Computed values

When a sheet of WSeTe is calculated with DFT-r2SCAN (remark: doubtful), the electron affinity is 3.86 eV.
We ran DFT-PBE on a nanosheet of GeGaSbSe4 and found that its electron affinity is 4.76 eV.
We ran HSE06@PBE on a sheet of SnZnSe2 (remark: doubtful) and found that its electron affinity is 3.58 eV.
When a nanosheet of Mg3Pb2SiCl18 is calculated with DFT-r2SCAN, the electron affinity is 6.27 eV.
When a nanosheet of Ge2SSe (εxx = +4%, other strain components zero, x ∥ shortest lattice vector) is calculated with DFT (LDA), the electron affinity is 3.76 eV.
We ran HSE06@PBE on a nanosheet of Sb2Se2Te (remark: doubtful) and found that its electron affinity is 4.14 eV.
We ran DFT-PBEsol on a sheet of Mo2SSe3 (+0.75% biaxial strain in its plane) (remark: doubtful) and found that its electron affinity is 3.82 eV.
When a nanosheet of PtSSe is calculated with DFT-PBEsol (remark: doubtful), the electron affinity is 4.83 eV.